First-principles data

According to ωB97X-D3(BJ), the gas-phase protolysis Cu(hfac)(vtms) + CH3OH → Cu(CH3O)(vtms) + Hhfac (Hhfac: hexafluoroacetylacetone (enol), hfac: hexafluoroacetylacetonate, vtms: vinyltrimethylsilane, SiC5H12) has a reacting Cu-O bond length in reactant 1 of 1.97 Å, a MBO of the reacting Cu–O bond in reactant 1 of 0.84, a Hirshfeld charge of Cu in the first reactant of 0.46 e, a d(H–O) of the reacting bond in the second reactant of 0.96 Å and a Mayer bond order (MBO) of the reactive H–O bond in the second reactant of 0.98.